Simulation summary

NbTaY₃La₃O₁₄ (space group #1) was studied in revTPSS, where its hole mass (harmonic mean over directions) equals 1.904 m_e.
Within LAK, Zn₃Hg₃SSe₅ (space group #156) (remark: doubtful: the gap is so narrow that the bands may be inverted) is found to have a hole mass (harmonic mean over directions) of 0.145 m_e.
Nb5VN3 (space group Cm) (+1.5% biaxial strain in the (001) plane) was studied in PET-MAD-S 1.6 (machine-learned potential), where its volume equals 13 Å³ per atom.
An atomically thin sheet of GeTaVS₆ (in-plane uniaxial ε = +6%, ⊥ shortest lattice translation) was studied in GGA-PBEsol (remark: doubtful: the gap is so narrow that the bands may be crossed or inverted), where its computed smallest direct gap equals 0.242 eV.
Ga₃Co₂Ir (space group #123) (under an applied pressure of 9 GPa) was studied in r2SCAN meta-GGA, where its density of states within about 0.2 eV of the Fermi level equals 0.349 states/eV per atom, its spin polarisation near the Fermi level equals 33.87 % and its largest spin moment on one atom equals 0.689 μB.
ZrAl₂SrO₆ (space group #155) (under an applied pressure of 12 GPa) was studied in GGA-PBE, where its change in volume equals -5.965 %.
H2TeO4 (space group P212121) (-2.25% biaxial strain in the (001) plane) was studied in MACE-MPA-0+D3(BJ) (machine-learned potential), where its volume equals 12 Å³ per atom.
Au2AgIn (space group Pmm2) was studied in revTPSS, where its density of states within about 0.2 eV of the Fermi level equals 0.264 states/eV per atom and its mean Fermi velocity equals 11.36 10⁵ m/s.
MoW₃Ge₂Si₆ (space group #12) was studied in GGA-PBE, where its formation energy equals -0.3 eV per atom.
Within GGA-PBE, Ba2ZrTiO6 (space group P4/mmm) is found to have a mean electron effective mass of 0.65 electron masses.
Within r2SCAN meta-GGA, L12 Pt₃Nd is found to have a net magnetic moment of 0.7 μB per atom.
monoclinic nickel tungstate was studied in GGA-PBE, where its net magnetic moment equals 0.3 μB per atom.
Within PET-OMAD-S (machine-learned potential), ZnMgSi₂O₆ (space group #146) (-2.4% uniaxial deformation along [11-20]) is found to have a volume of 9 Å³ per atom.
Within PW91, Al₂NiRh (space group #12) is found to have a density of states within about 0.2 eV of the Fermi level of 0.601 states/eV per atom and a mean Fermi velocity of 4.193 10⁵ m/s.
tetragonal perovskite barium titanate (-2.4% (110) biaxial strain) was studied in GGA-PBE (remark: doubtful), where its hole mass (harmonic mean over directions) equals 1.229 m_e.
t-hafnium oxide (-2% (001) biaxial strain) was studied in GGA-PBE, where its lowest optical phonon at the zone centre (negative if imaginary) equals 91.45 cm⁻¹, its mean electronic relative permittivity equals 5.010, its long-wavelength refractive index (mean over directions) equals 2.238 and its birefringence (extraordinary less ordinary index) equals -0.076. Measurements on unstrained HfO2 (phase not stated) find an electronic permittivity of 4 (from refractive index squared) and a refractive index of 1.95 (infrared).